Calculated properties

Q: What does r²SCAN+rVV10 give for wurtzite Al0.67Sc0.33N with In on 12.5% of the cation sites (stress-free, one quasi-random Al26Sc16In6N48 cell)?
A: The effective coordination number of Al is 4.0, the mean bond length of aluminum atoms is 1.911 Å, the effective coordination number of Sc is 4.0, the mean bond length of scandium atoms is 2.084 Å, the effective coordination number of In is 4.0 and the mean bond length of indium atoms is 2.139 Å.

Task: estimate the r2SCAN result for the Σ3 (441)/(225)[1-10] asymmetric tilt grain boundary in CsCl-type IrAl (remark: not checked against measurements).
Answer: grain-boundary energy γ$_{GB}$ 1.414 J m-2 and excess volume per area, ΔV/A 0.46 Å

Task: estimate the r²SCAN+rVV10 on rescaled r²SCAN geometries result for H$_{\mathrm{i}}$ diffusion in Zr (No. 194) (remark: the same calculation in r2SCAN missed its lab check on activation energies).
Answer: migration barrier for 3D diffusion without ZPE correction 0.48 eV and ZPE-corrected 3D migration barrier (ZPE from r2SCAN) 0.47 eV

Task: estimate the HSE06-D3(BJ)//r²SCAN+rVV10 result for the etch step (*O)3SiF + H2S(g) → (*O)2SiF(SH) + *OH (H2S breaking the Si-O back bond) on α-cristobalite SiO$_{2}$(101) surface with 4.9 single silanols/nm² (computational cell spanning 1.63 nm² in the surface plane) (remark: r2SCAN+rVV10 missed its lab check on barriers).
Answer: intrinsic activation barrier (referenced to the adsorbed reactants) 1.94 eV, saddle-point energy relative to the separated-reactant asymptote 1.43 eV and energy barrier for the reverse reaction 0.35 eV

Task: estimate the rev-vdW-DF2 result for CH3NH adsorbed on Ru/Si-terminated CsCl-type RuSi(110).
Answer: net QTAIM charge on the adsorbate -0.61 e, adsorption-induced work function change at a coverage of one adsorbate per 0.97 nm² -0.68 eV and ω$_{max}$ of the adsorbate (harmonic) 3361 cm⁻¹

Q: What does r²SCAN ΔSCF on r²SCAN+rVV10 geometries give for a C atom (bonded to O and Co) of intact adsorbed CoCp(CO)2 on bare TiN(100) (coverage 0.86 per nm²) (remark: not checked against measurements; partly dissociated, with a bond stretched by over 18%)?
A: The C 1s core-level shift (CLS) referenced to gaseous CpCo(CO)₂ (C bonded to O and Co) after addition of the adsorbate-free substrate's work function is -4.02 eV, the initial-state part of the C 1s shift (relative to C bonded to O and Co in gaseous CoCp(CO)2, after adding the adsorbate-free surface's work function) is -1.31 eV and the final-state (screening) part of the C 1s shift (relative to C bonded to O and Co in gaseous CoCp(CO)2, after adding the adsorbate-free surface's work function) is -2.71 eV.

Q: What does B2GP-PLYP-D3(BJ)//ωB97X-D3(BJ) give for the gas-phase dissociation Ta(O)Me2 → Ta(O)Me + CH3 (remark: not checked against measurements)?
A: The D_0 is 3.35 eV.

Task: estimate the LAK on r²SCAN geometries result for a Ga atom (with a share of the trapped electrons; neighbours O at 1.88, 1.90 and 1.91 Å; nearest metal In at 2.66 Å; 3.06 Å from the defect) at interstitial H (charge -1; as a hydroxyl; nearest metals Ga at 2.4 Å, Zn at 2.5 Å, Zn at 2.9 Å, Zn at 2.9 Å and Ga at 3.1 Å) in a-InGaZnO$_{4}$ cooled at a rate of 3 × 10¹² K/s (remark: such values missed their lab check; a learned potential made the glass; metals trap two of the electrons, and in HSE06 such forms are almost never as stable as charge +1).
Answer: nuclear quadrupole coupling constant C_Q of ⁷¹Ga 28.7 MHz and quadrupole asymmetry parameter η 0.12

Q: What does PBEsol ΔSCF on r²SCAN+rVV10 geometries give for a surface Mo atom (bonded to 10 Mo, and to N of the adsorbate; 0.1 Å above the adsorbate-free surface's top heavy atom; one of 2 alike) beside reacted Sn(NMe2)4 (split into C4H12N2Sn (on Mo) and 2 × C2H6N (on Mo)) on bare Mo(110) (coverage 0.89 per nm²) (remark: its lab check passed, but had no case like this; other products may be lower)?
A: The BE(Mo 3d5/2) relative to the Fermi edge with single-line experimental calibration is 227.72 eV and the XPS chemical shift of Mo 3d5/2 from the substrate component is -0.17 eV.

Q: What does harmonic transition-state theory on RPBE//rev-vdW-DF2 give for the reaction Ru(Me-amd)2(CO)* → Ru(Me-amd)2* + CO* on Al-terminated RuAl(100) (Me-amd: N,N'-dimethylacetamidinate)?
A: The log10 of the forward rate constant in s⁻¹ at 200 °C is -5.0, the log10 of the forward rate constant in s⁻¹ at 300 °C is -1.8, the log10 of the forward rate constant in s⁻¹ at 400 °C is 0.5 and the 300 °C reverse rate constant per site at unit coverages, log10(k/s⁻¹) is 9.2.

Task: estimate the r²SCAN ΔSCF on r²SCAN+rVV10 geometries result for a C atom (bonded to O, and to Ru of the surface) of intact adsorbed CO on clean Ru(0001) (θ = 0.99 nm⁻²) (remark: not checked against measurements).
Answer: C 1s XPS chemical shift referenced to C bonded to O in the free CO molecule after addition of the adsorbate-free surface's work function -5.71 eV, C 1s CLS in the initial-state approximation, relative to C bonded to O in gas-phase CO, after addition of the adsorbate-free slab's work function 0.26 eV and electronic relaxation part of the work-function-corrected carbon 1s XPS shift vs. C attached to O in CO vapour (Φ of the adsorbate-free surface added) -5.97 eV

Task: estimate the detailed balance with unit sticking on optB88-vdW//rev-vdW-DF2 result for SiF2I2 adsorbed on Si-terminated tetragonal MoSi2(112) (remark: the same calculation in rev-vdW-DF2 missed its lab check on binding energies).
Answer: log10 of the desorption rate constant in s⁻¹ at 200 °C 10.7, log10 of the desorption rate constant in s⁻¹ at 300 °C 11.7 and log10 of the desorption rate constant in s⁻¹ at 400 °C 12.4

Task: estimate the PBEsol result for the Si impurity on the (111) surface of Cu (No. 225) (referenced to silicon replacing a surface-layer copper atom in the middle of the terrace, one solute per 7.6 Å of step, on unreconstructed vicinal (332) with terraces of width 11.7 Å and close-packed B steps exposing triangular microfacets) (remark: not checked against measurements; sensitive to the k-mesh).
Answer: site energy for substitution of a step-edge Cu atom -0.04 eV, substitutional site energy at a surface-layer Cu position at the step bottom 0.23 eV, energy of the adatom site at the step, with the extra Cu atom at its bulk chemical potential 0.48 eV and site energy as a terrace adatom (extra Cu atom referenced to the bulk) 1.43 eV

Q: What does r²SCAN+rVV10 give for OH adsorbed on hydroxylated β-Ga2O3(010), with 5.8 terminal OH and 5.8 bridging OH per nm² (non-dissociative adsorption, θ = 0.73 nm⁻²)?
A: The net atoms-in-molecules (Bader) charge on the adsorbate is -0.21 e, the ΔE$_{vac}$ on adsorption is 0.07 eV and the absolute value of the Hirshfeld magnetic moment on the adsorbate is 0.67 μ_B.

Task: estimate the ωB97X-D3(BJ) result for gaseous Ru(allyl)Cl(CO) (name: (allyl)(carbonyl)chlororuthenium).
Answer: shortest distance from the central ruthenium atom to a ligand carbon atom 1.788 Å, longest Ru–C distance from the central atom to a ligand 2.138 Å, distance between Ru and Cl 2.257 Å, C–Ru–Cl angle 104 deg, C-Ru-allyl angle 95 degrees and Cl-Ru-allyl angle 160 degrees

Task: estimate the r²SCAN on HSE06 geometries result for vanadium (V, which isn't a vacancy) on Si's site in diamond cubic Si (Fd-3m) (charge 0, spin 1/2, about D2d symmetry, nucleus: Si with 4 Si at 2.36 Å, 5.94 Å from the atom with the most spin, mean of 4 alike) (remark: the ground state is unsure; sensitive to the k-mesh; the isotropic part lacks core polarization).
Answer: Fermi-contact hyperfine coupling a for silicon-29 3.57 MHz and ²⁹Si dipolar hyperfine coupling T (A∥ = a$_{iso}$ + 2T) 0.92 MHz